Task: estimate the optB88-vdW//rev-vdW-DF2 result for O2 on Ru(10-15) with 2.2 TMM nm⁻² preadsorbed (1.35 nm² cell, tmm: trimethylenemethane) (remark: the same calculation in rev-vdW-DF2 missed its lab check on clean surfaces; the layer rearranges into a lower form than its reference; an adsorbed state may be short-lived; it may split as it lands; the search may have missed a lower arrangement of the layer).
Answer: adsorption energy, with more negative values meaning stronger binding -3.07 eV